{"compound": "Si–O bond-breaking reaction in NH3-assisted aqueous hydrolysis of a low-k organosilicate, modeled by the Si(CH3)(OH)2-OSiH3 cluster", "system": "3 additional explicit water molecules, 1 M etchant, associative mechanism", "method": "PBE0-D3(BJ)/SMD//B3LYP-D4", "remark": "this method missed its lab check", "Gibbs energy change ΔG for forming the prereaction complex from the separated reactants at 25 °C [kJ/mol]": 9.3, "first transition-state free energy with respect to infinitely separated reactants (silicon–oxygen bond formation and hydrogen transfer, 25 °C) [kJ/mol]": 60.6, "Gibbs free energy change for forming the intermediate adduct from the separated reactants at 25 °C [kJ/mol]": 61.7, "ΔG_TS2 relative to the free reactants (Si-O breaking, T = 25 °C) [kJ/mol]": 67.1, "relative Gibbs energy of the post-reaction complex (25 °C, separated reactants as zero) [kJ/mol]": 15.0}